Computed values

formula, system, functional, remark, result
non-crystalline Ga-Zn oxide of metal composition Ga:Zn = 1:5, "O atom (bonded to 1 Ga and 2 Zn; to 1 Ga and 3 Zn without the defect; 2.64 Å from the defect) at an O vacancy (charge +2; the missing O was bonded to 1 Ga and 3 Zn; nearest metals Ga at 2.0 Å, Zn at 2.1 Å, Zn at 2.6 Å, Zn at 2.7 Å and Ga at 3.2 Å)", r2SCAN, "not checked against measurements; a learned potential made the glass; without the cell's charged background, about 0.2 eV higher per unit of positive charge; with the core hole its sign may differ", initial-state chemical shift of the O 1s binding energy from its mean in the defect-free film 0.04 eV; defect-induced initial-state shift in the O 1s binding energy of the same atom -0.26 eV
amorphous-phase Ga₂O₃, "O atom (bonded to 3 Ga at 1.86 to 1.95 Å), defect-free, melt-quenched sample 5", r2SCAN with semicore states, such values missed their lab check; a learned potential made the glass, oxygen-17 quadrupolar coupling C_Q 5.39 MHz